Q: What does HSE06 hybrid DFT give for VAl2 (I4/mmm) (remark: not the ground state)?
A: The bulk modulus K is 121 GPa.

Task: estimate the HSE06 hybrid DFT result for Mn5Fe (Cm) (+0.8% biaxial strain in the (100) plane).
Answer: V/N 10.2 A^3/atom

Task: estimate the r2SCAN meta-GGA result for Cu2S2SnTe (Imm2).
Answer: V/N 22.7 A^3/atom

Task: estimate the DFT-LDA result for Co2Pt (Fd-3m) (parallel spins).
Answer: net spin moment 1.28 μ_B/atom

Q: What does MS-B86bl give for Zn2CrAl3O8 (R-3m) (remark: doubtful: it includes the strain energy of another functional's geometry)?
A: The E_form is -2.37 eV/atom.

Q: What does HSE06 hybrid DFT give for Nb2ReS3Se3 (Cm)?
A: The density of states N(E) averaged over approximately E_F ± 0.2 eV is 0.290 states/eV per atom.

Task: estimate the optB88-vdW result for O1-NiO2 (P-3m1) (-1.6% uniaxial strain along [1-100]) (remark: doubtful: it relaxed to a cell whose proportions differ from the given one's by over 8%).
Answer: directional harmonic mean hole mass ⟨1/m_h*⟩⁻¹ 3.250 m_e, elastic strain energy 2.368 meV atom⁻¹ and applied uniaxial stress (σ > 0 for tension) -4.921 GPa

Q: What does PET-MAD-S 1.6 (machine-learned potential) give for ordered Ga0.5Al0.5N (Cm) (-1.6% (001) biaxial strain)?
A: The elastic strain energy is 6.747 meV atom⁻¹ and the average in-plane stress (tensile positive) is -6.373 GPa.